ωB97X-D3(BJ) predicts that gaseous TaCl4(NSi2H6)⁻ (doublet, anion of: tetrachloro(disilylamido)tantalum) has a θ_max(Cl–Ta–N) of 120 deg. ωB97X-D3(BJ) predicts that gaseous TaCl5(NCMe)⁺ (doublet, cation of: (acetonitrile)pentachlorotantalum) has a θ_max(Cl–Ta–N) of 174 deg. ωB97X-D3(BJ) gives gaseous TaCl3(NMe2)⁻ (singlet, anion of: trichloro(dimethylamido)tantalum) (remark: a ground state's spin is unsure) a θ_max(Cl–Ta–N) of 145 deg. ωB97X-D3(BJ) gives gaseous Ta(NEt)Cl3⁺ (doublet, cation of: trichloro(ethylimido)tantalum) a θ_max(Cl–Ta–N) of 108 deg. ωB97X-D3(BJ) gives gaseous TaCl4(NEt2) (name: tetrachloro(diethylamido)tantalum) a θ_max(Cl–Ta–N) of 109 deg. ωB97X-D3(BJ) predicts that gaseous TaCl4(NSi2H6) (name: tetrachloro(disilylamido)tantalum) has a θ_max(Cl–Ta–N) of 114 deg.